Calculated properties

Formula & Symmetry & Case & Functional & Remark & Result \\
\hline
transition state for O diffusion into Al/Co-terminated CoAl(110) & - & 4.4 O nm⁻² adsorbed layer with 3 atoms per cell, most weakly bound atom, between its lowest-energy site at depth 0 to 2.15 Å and that at depth 2.15 to 4.3 Å, other atoms of the layer left on the surface & rev-vdW-DF2 & - & largest shift in a host atom's position caused by all oxygen atoms in the cell 0.51 Å; host-lattice strain energy per cell due to all O atoms 1.95 eV \\
β-Ga$_2$O$_3$ & C2/m, no. 12 & Sn–Be complex (Sn$_{\mathrm{Ga}}$–Be$_{\mathrm{Ga}}$), charge +1, spin 1/2, on the Ga site with 4 O at a mean 1.84 Å and the Ga site with 6 O at a mean 2.00 Å, about Cs symmetry, nucleus: Sn with 6 O at 2.02 to 2.09 Å, part of the defect, 3.58 Å from the atom with the most spin & HSE06 & the isotropic part lacks core polarization & a$_{iso}$(¹¹⁹Sn) 0.35 MHz; anisotropic ¹¹⁹Sn hyperfine coupling constant b (A∥ = a + 2b) -0.58 MHz \\
a-In-Ga-O (cation ratio In:Ga = 1:2) & - & Ga atom (neighbours O at 1.81, 1.84, 1.85 and 1.85 Å; nearest metal In at 3.07 Å; 2.44 Å from the defect) at interstitial H (charge +1; as a hydroxyl; nearest metals Ga at 2.4 Å, In at 2.8 Å, Ga at 2.8 Å, In at 3.0 Å and Ga at 3.1 Å) & LAK on r²SCAN geometries & such values missed their lab check; a learned potential made the glass & gallium-71 quadrupolar coupling C_Q -13.3 MHz; quadrupolar asymmetry parameter η$_Q$ 0.71 \\
cubic ordered ZnSe$_{0.25}$S$_{0.75}$ & P-43m, no. 215 & Bi substituting for S, chemically ordered alloy & G0W0@r²SCAN + r²SCAN relaxation energies & spin-orbit coupling matters here, and is left out; the host's gap may be too narrow; not converged with the cell's size; not checked against measurements & (0/-1) acceptor level above the valence band 1.86 eV \\
monoclinic HfO$_2$ & P2$_1$/c, no. 14 & Tc substituting for Hf, charge -1, spin 1, about C1 symmetry, nucleus: Hf with 7 O at 2.04 to 2.24 Å, 3.33 Å from the atom with the most spin & r²SCAN on HSE06 geometries & - & N↑ − N↓ in the atom's Voronoi cell 0.004 electrons \\
aqueous SiH$_2$(GeH$_3$)-OH + F⁻ reaction (Si–O cleavage, SiGe cluster model) & - & plus 3 explicit H2O, etchant conc. 1 M, proceeding associatively & DLPNO-CCSD(T)/CBS//B3LYP-D4 plus ωB97M-V/SMD solvation & this method missed its lab check; no saddle was found, so a constrained structure stands in for it & relative Gibbs energy of TS1 (Si-F formation, 25 °C, separated reactants taken as zero) 53.1 kJ/mol; ΔG‡ of the second TS (Si–O scission with H transfer, 25 °C) measured from the separated reactants 84.7 kJ/mol \\
wet-etch step in which aqueous H$_3$PO$_4$ breaks the Si-O bond of SiH$_2$(OSiH$_3$)-OSiH$_3$ (a cluster representing HSQ) & - & plus 3 explicit H2O, etchant conc. 1 M, proceeding associatively & LC-ωPBE-D3(BJ)/SMD//B3LYP-D4 & this method missed its lab check & ΔG(separated reactants → product complex) at 25 °C 27.6 kJ/mol \\
third intermediate in the aqueous cleavage of the W-N bond of WO2(OH)-NHWO2OH (a cluster model of the oxidised surface of a nitride of W) by HO2⁻ (keeping its O-O bond) & - & 3 further explicit waters, etchant at 1 mol/L, a path on which the metal first binds the new group; at this point: with the bond whole and a new group other than water on the metal & B3LYP-D4/C-PCM & - & r(W–N_leaving) 2.215 Å \\
gaseous POCl3 & - & name: phosphoryl chloride & binary-encounter-Bethe (BEB) theory on G0W0 levels//ωB97X-D3(BJ) & not checked against measurements & electron energy at the ionization cross section maximum 76 eV \\
reaction Cu(hfac)(vtms)(g) + [Al(N(CH3)2)3]2(g) → CuAl(s) + Al(N(CH3)2)2(hfac)(g) + vtms(g) + 2 HN(CH3)2(g) + 2 CH3NCH2(g) & - & hfac: hexafluoroacetylacetonate, vtms: vinyltrimethylsilane, SiC5H12 & RPBE//rev-vdW-DF2 & this method missed its lab check, putting depositions too far uphill & electronic contribution to the reaction energy 1.16 eV; thermodynamic driving force as ΔG of reaction at 200 °C, each gas at 1 bar -2.48 eV; thermodynamic driving force as ΔG of reaction at 300 °C, each gas at 1 bar -3.17 eV; thermodynamic driving force as ΔG of reaction at 400 °C, each gas at 1 bar -3.87 eV \\
interfacial O vacancy in La-doped HfO$_2$/SiO$_2$ on Si(001) & - & 4.8 Å into the amorphous HfO2 from interface 2, the first interface of SiO2 with HfO2, total charge 0, reaction: the O vacancy + H2 → 2 H on its cations & r²SCAN & one path at one site in one model; the reactants have a lower arrangement; not checked against measurements & energy of the reaction-path starting point relative to the neutral site and H$_2$ at infinite separation 0.05 eV \\
H interstitial near the amorphous Al$_2$O$_3$/amorphous SiO$_2$ interface & - & 4.3 Å from interface 2 in a-SiO$_2$, bonded to 1 O for q = +1 and to 1 Si for q = -1 & HSE06 & one site in one model; its rebonding leaves an atom further out short of a bond; the H stays a proton, with its electrons on the stack's own atoms; this method missed its lab check & isotropic 29Si hyperfine parameter at the most spin-polarized atom in charge state 0 -1167.5 MHz \\
InAl3P4 & P-43m & Sn on P's site, an ordered alloy & DD-RSH-CAM & this method missed its lab check & (+1/0) donor level above the valence band 0.66 eV; (+1/0) donor level below the conduction band 1.89 eV; (0/-1) acceptor level above the valence band 1.19 eV; (0/-1) acceptor level below the conduction band 1.36 eV \\
amorphous HfO$_2$ capacitor with Ti$_3$AlC(001) electrodes & - & Al atom (bonded to 1 H at 1.78 Å, 1 O at 1.97 Å and 4 Ti at 2.74 to 2.88 Å; bonded to the added H; in the electrode's outer plane) at interstitial H (0.9 Å outside the electrode's outer plane) in a stack & LAK ΔSCF on r²SCAN geometries & atoms' shifts narrowly missed their lab check; one small model of the interface; the stack's own moments are left out; the frozen core made Al's shifts 12% off in test molecules & ΔE$_B$(Al 2p) relative to the same atom in the defect-free system 0.17 eV \\
hexagonal TaN & P-62m, no. 189 & Fe dissolved, rich limits from the elemental reference phases or the onset of spontaneous vacancy formation, neglecting secondary compound phases & r²SCAN & this method missed its lab check; may not be converged with the cell's size; this route is in doubt & activation energy for Ta-vacancy-mediated diffusion at equilibrium under Ta-rich conditions, referenced to the most stable site 6.66 eV; equilibrium activation energy Q for diffusion via Ta vacancies in the N-rich limit, measured from its lowest-energy site 3.96 eV \\
(CH3)2NNH2(ads) → CH3N(CH2)NH2(ads) + H(ads) on Ru(0001) with 1.3 nm⁻² of preadsorbed hexafluoroacetylacetonate & - & 1.59 nm² cell, hfac: hexafluoroacetylacetonate & r²SCAN+rVV10//rev-vdW-DF2 & the same calculation in rev-vdW-DF2 missed its lab check on clean surfaces' barriers; any barrier to entering the layer is left out & energy of the activated complex relative to the reactant in the gas phase -2.14 eV \\
individual Hf atom on a free-standing 1H-MoSe$_2$ monolayer in which O occupies one Se site of the upper Se plane & - & - & HSE06+rVV10 on r²SCAN+rVV10 geometries & not checked against measurements; from below, a trap on the path costs more to leave; the highest hop lies on one face, not in the crossing; leaving the opening costs more & E$_a$ for penetration of the sheet from above, from the landing site 2.16 eV; through-layer migration barrier for an atom landing on the lower face, relative to its landing site 0.03 eV \\
rutile GeO$_2$ & P4$_2$/mnm, no. 136 & Au substituting for Ge, charge 0, spin 1/2, about C2h symmetry, nucleus: O with 2 Ge at 1.86 Å and 1 Au at 1.98 Å, 1.98 Å from the atom with the most spin, mean of 2 alike & PBEsol on HSE06 geometries & - & isotropic ¹⁷O HFCC -51.7 MHz; anisotropic ¹⁷O hyperfine coupling constant b (A∥ = a + 2b) -7.85 MHz; ¹⁷O quadrupole coupling constant 9.48 MHz; N↑ − N↓ in the atom's Voronoi cell 0.049 electrons \\
TS3 for Ti–O bond cleavage in Ti(OH)F$_2$-OTi(OH)$_3$ (TiO$_2$ cluster model) by aqueous HF$_2$⁻ & - & 3 further explicit waters, etchant at 1 mol/L, a path on which the metal first binds the new group; at this point: 2 H transfers & B3LYP-D4/C-PCM & - & r(Ti–O_leaving) 1.737 Å; absolute value of the imaginary frequency 754 cm^-1 \\
Si at the Ir/β-Si$_3$N$_4$ coincidence phase boundary, (111) plane of Ir against (0001) plane of β-Si$_3$N$_4$ & - & 1 solute per 1.60 nm², 25:3 surface unit cell match, twist angle 30°, Si$_3$N$_4$ strain 3.2% and 3.2% & RPBE & not checked against measurements; an idealized interface, with no sites tried inside the Si3N4 & lowest segregation energy, referenced to a substitutional site in bulk Ir (negative values favour segregation) -1.33 eV \\
monoclinic ZrO2 & P21/c & Sc on Zr's site next to interstitial H, charge -1, spin 1/2, about C1 symmetry, nucleus: Sc with 7 O at 2.09 to 2.23 Å and 1 H at 2.27 Å, part of the defect, 4.18 Å from the atom with the most spin & r²SCAN on HSE06 geometries & not checked against measurements; this charge is never the stable one & scandium-45 quadrupole coupling constant (QCC) 5.97 MHz \\
amorphous Ga-Zn oxide (Ga:Zn = 1:5) & - & O atom (bonded to 2 Ga and 1 Zn; 2.70 Å from the defect) at an O vacancy holding one H (charge +1; as H on metal; the missing O was bonded to 2 Ga and 1 Zn; nearest metals Ga at 1.9 Å, Ga at 2.0 Å, Zn at 2.6 Å, Zn at 3.0 Å and Zn at 3.4 Å) & HSE06 on r²SCAN geometries & such values missed their lab check; a learned potential made the glass & oxygen-17 quadrupolar coupling C_Q 5.22 MHz \\
H-terminated Si(001)-(2×1) under −3.0% biaxial strain & - & neutral N atom on Si's site, lateral cell size 2.22 nm² & HSE06-D3(BJ)//r²SCAN+rVV10 & includes a rearrangement of the surface; its k-points omit Γ, so the gap may be too wide & computed gap of the thin slab with its surface states (with N in the third atomic layer (between the dimer rows)) 1.26 eV; highest occupied level of the slab (with N in the third atomic layer (between the dimer rows), relative to vacuum) -5.12 eV; lowest unoccupied level of the slab (with N in the third atomic layer (between the dimer rows), relative to vacuum) -3.86 eV; computed gap of the thin slab with its surface states (with N in the third atomic layer (under a dimer row)) 1.43 eV; highest occupied level of the slab (with N in the third atomic layer (under a dimer row), relative to vacuum) -5.04 eV; lowest unoccupied level of the slab (with N in the third atomic layer (under a dimer row), relative to vacuum) -3.61 eV \\
solid FeMn(acac)3(hfac)2 & - & P-1 molecular crystal, primitive cell of 2 formula units, disorder represented by an ordered model & rev-vdW-DF2 & this method missed its lab check on differences between like compounds; this functional's sublimation energies depend on the pseudopotentials & static energy of sublimation ΔE$_{sub}$, phonons and molecular vibrations excluded 167.2 kJ/mol; sublimation enthalpy at 298 K, estimated as the static lattice energy magnitude minus 2RT 162.3 kJ/mol; static sublimation energy without molecular relaxation 181.5 kJ/mol; single-molecule energy change on optimisation in vacuo from the solid-state geometry -14.3 kJ/mol \\
Hf substituted for a single top-layer atom at the (111) face of ferromagnetic Ni & - & - & BEEF-vdW on rescaled rev-vdW-DF2 geometries & the same calculation in rev-vdW-DF2 missed its lab check on pure metals & substitution energy of Hf for Ni relative to solid Hf and ferromagnetic bulk Ni -1.37 eV; ΔE$_{seg}$ (this site minus the equivalent site at 4.0 Å depth) -0.23 eV \\
a shorted capacitor of polar (Pca21) ZrO2 (001) between Mo(110) electrodes & - & 8 cation planes thick, bcc Mo strained to fit the film, abrupt single-domain model, polarization counted from cubic fluorite, with 1/2 O removed for each outermost cation at its top interface, polarized away from the top interface & PBEsol on r²SCAN+rVV10 geometries & not checked against measurements & out-of-plane electric field E$_z$ inside the film (negative if antiparallel to P) 0.3 MV/cm \\
H interstitial defect near the HfO$_2$–GaAs(110) interface & - & 1.7 Å into the amorphous HfO2 from interface 2, the lower (110) face of GaAs against HfO2, bonded to 1 O at charge +1, bonded to 1 Ga + 1 Hf at charge -1 & HSE06 & one site in one model; its depth differs with its charge & spin-only total magnetic moment of the supercell, charge state -1 0.00 μB; shortest interatomic distance from the H atom to a bonded neighbour, Ga, charge state -1 1.837 Å; atomic charge of H in the intrinsic atomic orbital basis, charge state -1 -0.23 e \\
single interstitial Sn atom in a-Ru$_{46}$W$_{28}$N$_{26}$ & - & atom relaxed after insertion at the largest voids, unweighted mean over sites & r²SCAN & this method missed its lab check; a learned potential made the glass; other atoms move most in some hops; some hops don't start from their lowest state; some hops end in hardly any well; single hops understate the barrier to diffusion & migration barrier of the lowest-energy single hop, relative to its starting site 1.63 eV; saddle-point energy of the lowest-barrier hop relative to bulk Sn 2.12 eV \\
the aqueous cleavage of the Si-N bond of Si(NHSiH3)2(NH2)-NH2 (a cluster model of silicon nitride) by HF with HCl & - & 3 further explicit waters, etchant at 1 mol/L, its parts already together, associative path & ωB97M-V/SMD//B3LYP-D4 & this method missed its lab check; ωB97M-V's Si-N barriers are far below those from measured etch rates & activation free energy at 25 °C (largest rise from the reactants or any earlier minimum) 53.7 kJ/mol; common logarithm of the transition-state theory (TST) rate per bond per second with 1 molar pre-associated etchant at 25 °C 3.4 \\
CC(O)CO* dissociation to CC(C)O* + O* at the (100) surface of iridium & - & - & harmonic transition-state theory on r²SCAN+rVV10//rev-vdW-DF2 & the same calculation in rev-vdW-DF2 missed its lab check on barriers & log10 k$_f$(200 °C) in s⁻¹ -0.6; log10 k$_f$(300 °C) in s⁻¹ 1.6; log10 k$_f$(400 °C) in s⁻¹ 3.1; log10(k$_{rev}$/s⁻¹) at 300 °C, per site at unit coverages 4.8 \\
cubic CoSi & P2$_1$3, no. 198 & unsupported nanowire of diameter 1.35 nm with its axis along [110], made, 84 atoms/cell, cell formula Co$_{42}$Si$_{42}$ & r²SCAN & not checked against measurements; magnetic here, unlike the bulk, perhaps spuriously & formation energy per atom relative to the parent bulk crystal at 0 K 0.478 eV per atom; energy relative to bulk, normalised to the nominal surface area (T = 0 K) 2.45 J m⁻² \\
clean copper (110) surface & - & ordered monolayer of the thiol C10H5F17S (R-SH → RS* + ½ H2, R = 1H,1H,2H,2H-perfluorodecyl), areal density 2.79 nm⁻², 1-molecule supercell & rev-vdW-DF2 & not checked against measurements; without the metal adatoms that real thiolates bind; a thicker slab binds a little more weakly & monolayer formation energy per molecule from the uncoated substrate and the vapor (negative values favorable) -2.18 eV; area-normalised energy of reaction between the uncoated substrate and the vapour (negative when exothermic) -6.1 eV/nm² \\